[optB88-vdW] S1 Se1 Zr1, two-dimensional crystal, 2L, θ = 180°, S atop S (remark: doubtful): ionization energy = 6.0 eV
[LAK] WS2, sheet, two layers, turned 180°, S over W: ionization energy = 5.4 eV
[r2SCAN+rVV10] WSSe, sheet, two layers, parallel, S over Se (remark: doubtful): ionization energy = 4.6 eV
[rev-vdW-DF2] Br1 Ge1 I1, two-dimensional crystal, 2L, θ = 180°, I atop I (remark: doubtful): ionization energy = 6.6 eV
[PBE+D3(BJ)] ordered In0.5Ga0.5Se0.5Te0.5, two-dimensional crystal (remark: doubtful): ionization energy = 4.9 eV
[DFT-LDA] Se1 Te1 W1, two-dimensional crystal (remark: doubtful): ionization energy = 5.3 eV
[PBE+D3(BJ)] zirconium(IV) sulfide (ZrS2), two-dimensional crystal, double layer, interlayer rotation 180°, S over a subsurface S site: ionization energy = 6.3 eV
[HSE06@PBE] Al1 Cd1 In1 S4, two-dimensional crystal, 2L, θ = 180°, S atop S (remark: doubtful): ionization energy = 5.7 eV
[r2SCAN+D3(BJ)] ordered In0.5Ga0.5S, two-dimensional crystal, 2L, parallel, top-layer S over bottom-layer Ga (remark: doubtful): ionization energy = 5.9 eV
[PBE+SOC] molybdenum(IV) selenide (MoSe2), two-dimensional crystal, bilayer, 180° twist, Se on top of Mo: ionization energy = 5.0 eV
[RPBE+D3] BiSbSTe2, sheet (remark: doubtful): ionization energy = 5.1 eV
[DFT-LDA] SnS2, sheet, two layers, parallel, S over S: ionization energy = 6.9 eV
[HSEsol] SnBiSbTe4, sheet (remark: doubtful): ionization energy = 5.3 eV
[HSE06@PBE] bismuth trisulfide (Bi2S3), two-dimensional crystal, parallel-stacked bilayer with S directly above non-interfacial S: ionization energy = 6.4 eV
[HSE] titanium(IV) selenide (TiSe2), two-dimensional crystal, 2L, parallel, top-layer Se over bottom-layer Ti (remark: doubtful): ionization energy = 6.5 eV
[r2SCAN+D3(BJ)] MgI2, sheet, two layers, parallel, I over a deeper I: ionization energy = 6.7 eV
[PBE+D3] gallium monosulfide (GaS), two-dimensional crystal: ionization energy = 6.1 eV
[PBE0@PBE] Bi1 S4 Sb1 Sn1, two-dimensional crystal, 2L, θ = 180°, S atop S (remark: doubtful): ionization energy = 6.2 eV
[PBE+D3(BJ)] InS, sheet: ionization energy = 6.4 eV
[r²SCAN] cadmium(II) chloride (CdCl2), two-dimensional crystal: ionization energy = 8.4 eV
[HSE06@PBE] SnSb2Te4, sheet, two layers, turned 180°, Te over Sb (remark: doubtful): ionization energy = 4.7 eV
[r2SCAN+D4] Sb2 Se2 Te1, two-dimensional crystal (remark: doubtful): ionization energy = 5.0 eV
[r2SCAN+D3(BJ)] ordered GaTe0.5Se0.5, two-dimensional crystal, untwisted bilayer, Te facing a hollow of the other layer (remark: doubtful): ionization energy = 5.7 eV
[r2SCAN+rVV10] indium(II) telluride (InTe), two-dimensional crystal: ionization energy = 5.7 eV